Crystal & Symmetry & Case & Method & Remark & Result \\
\hline
WSO₂ & Cmmm & - & GGA-PBEsol & doubtful: the cell and its end members may not have kept one structure & energy of mixing ΔE_mix (reference states: WO₃ and WS₃, both in space group P6/mmm) 257.1 meV/atom \\
ScNa₂SbTe₄ & P2/m & - & r2SCAN+D3(BJ)-ATM & - & directionally averaged hole effective mass (harmonic mean) 0.282 m0 \\
K2NaAuO & P4/mmm & - & SOGGA11 & doubtful & directionally averaged hole effective mass (harmonic mean) 2.898 m0 \\
ordered Zr₀.₂₅Ti₀.₇₅Ag & P4mm & - & PET-MAD-S 1.6 (machine-learned potential) & - & V/N 17.8 Å³ per atom \\
LaAsO₄ & I4₁/amd & on the lattice of LaVO4 & r2SCAN+D3(BJ) & - & calculated smallest direct gap 4.870 eV \\
SrMgMnPt2 & I-4m2 & - & HSE & not the ground state & lowest optical phonon frequency at Γ (imaginary shown as negative) 86.45 1/cm \\
Zn₂AgV & P4/mmm & on the lattice of VAgAl2 & GGA-PBEsol & - & product of resistivity and electron mean free path in the ab plane 10.63 10⁻¹⁶ Ω m²; out-of-plane (c-axis) ρλ product 13.89 10⁻¹⁶ Ω m² \\
ordered Mg₁.₅Zn₀.₅OS & Pmm2 & - & GGA-PBEsol & doubtful & directionally averaged hole effective mass (harmonic mean) 0.535 m0 \\
MgMn2Hg2Te5 & Imm2 & on the lattice of MgCd2Hg2Te5 & r²SCAN & - & calculated band-gap energy 0.54 eV \\
TiMg₄SiO₈ & F4̄3m & - & DFT-LDA & - & directionally averaged hole effective mass (harmonic mean) 2.250 m0 \\
Sc4ZrTiIn6 & I4/mmm & - & PET-OMat-S (machine-learned potential) & - & shear modulus (VRH average) 40.44 GPa; isotropic Young's modulus in the Voigt–Reuss–Hill (VRH) scheme 102.0 GPa; C11 109.4 GPa; C12 42.06 GPa; C13 55.40 GPa; C33 116.3 GPa \\
GaAuS₂ & R3̄m & - & GGA-PBEsol & - & directionally averaged hole effective mass (harmonic mean) 0.532 m0; shear modulus (VRH average) 23.34 GPa; isotropic Young's modulus in the Voigt–Reuss–Hill (VRH) scheme 63.84 GPa; C11 99.48 GPa; C12 39.79 GPa \\